Calculated properties

crystal & symmetry & functional & net magnetic moment μ [Bohr magnetons per atom] \\
\hline
cubic PbVO3 & - & DFT-PBE & 0.0 \\
Cs3KTe & Pm-3m & DFT-PBE & 0.0 \\